formula & symmetry & system & functional & remark & conduction-band effective mass [mₑ] \\
\hline
CaSb2O4 & I4/mmm & on the lattice of CaIn2O4 & r²SCAN & - & 0.34 \\
TiPtO$_{4}$ & C2/m, monoclinic & - & r2SCAN+D3(BJ) & doubtful & 2.29 \\
YScGa$_{2}$O$_{6}$ & P-3, trigonal & - & GGA-PBEsol & - & 0.40 \\
Cs2AgBiBr6 & Fm-3m & +2.4% biaxial strain in the (001) plane, other dimensions held & GGA-PBEsol & - & 0.28 \\
TiMnRhGe & F-43m, cubic & - & r²SCAN & - & 3.03 \\
Cs$_{4}$CdZnGe$_{2}$ & C2/m, monoclinic & - & GGA-PBEsol & doubtful: the gap is so narrow that the bands may be inverted & 0.38 \\
CsNaOsO$_{4}$ & I-4, tetragonal & uniaxially strained by +1% along [001] & GGA-PBEsol & - & 3.61 \\
Rb$_{3}$K$_{2}$LiP$_{2}$ & R-3m, rhombohedral & - & GGA-PBEsol & - & 0.17 \\
COTe & R3m, rhombohedral & at p = 1 GPa & HSE06+D3 & - & 0.91 \\
zinc-blende BeS & F-43m & +2% biaxial strain in the (001) plane, other dimensions held & GGA-PBEsol & - & 0.37 \\
NaLaTi$_{2}$O$_{6}$ & P4/mmm, tetragonal & - & DFT-LDA & - & 0.56 \\
LiAgWO$_{4}$ & I-4, tetragonal & - & GGA-PBEsol & - & 0.69 \\
OsO$_{2}$F$_{4}$ & P6$_{1}$, hexagonal & (0001) biaxial strain, ε = +0.5% & HSE06+D3(BJ) & - & 4.57 \\
Ga$_{2}$Si$_{2}$S$_{7}$ & C2/m, monoclinic & - & r²SCAN & - & 0.68 \\
Ag$_{4}$Cl$_{2}$IBr & Ama2, orthorhombic & - & DFT-LDA & - & 0.22 \\
La2YCu3O6 & C2/m & +3% biaxial strain in the (001) plane & GGA-PBEsol & doubtful & 0.72 \\
Pb$_{4}$CdS$_{2}$Se$_{3}$ & R-3m, rhombohedral & - & HSE12s+SOC & - & 0.11 \\
Mg$_{4}$Se$_{2}$I$_{3}$Br & Cm, monoclinic & - & EV93 & doubtful & 0.41 \\
PbGeSi$_{4}$N$_{8}$ & I-4, tetragonal & shear strain of +4.5% between the [100] and [001] directions & GGA-PBEsol & - & 0.39 \\
C$_{4}$H$_{3}$Cl$_{2}$NS & P2$_{1}$/c, monoclinic & at p = 3 GPa & MS2 & - & 1.43 \\
C$_{6}$H$_{6}$N$_{2}$O$_{2}$S & P-1, triclinic & - & rVV10 & - & 2.52 \\
CaK$_{2}$Se$_{2}$ & P-3m1, trigonal & - & r²SCAN & - & 0.28 \\
RhTeCl & C2/m & +3.6% shear strain between [001] and [010] & HSE06+D3 & doubtful & 0.45 \\
Ge$_{3}$STe$_{2}$ & Cm, monoclinic & - & GGA-PBEsol & - & 0.18 \\
W$_{2}$S$_{3}$Se & Cm, monoclinic & - & rev-vdW-DF2 & doubtful & 0.53 \\
CN & Pnnm, orthorhombic & at p = 4 GPa & DFT-LDA & doubtful: the k-points may have missed a band edge, or a crossing of bands & 1.02 \\
CSe$_{2}$ & Pnma, orthorhombic & - & rVV10 & - & 1.12 \\
Sn3Ge5Se8 & P1 & - & r2SCAN+rVV10 & - & 0.23 \\
Tl2SnH5F & I4mm & - & DFT-LDA & - & 0.34 \\
BaSbO3 & C2/m & - & SCAN+rVV10 & doubtful & 0.28 \\
C$_{5}$FeSe$_{5}$ & C2/c, monoclinic & (100) biaxial strain, ε = +2% & r2SCAN+rVV10 & doubtful & 2.69 \\
NaBa$_{4}$Ta$_{3}$O$_{12}$ & Im-3m, cubic & - & r²SCAN & - & 0.83 \\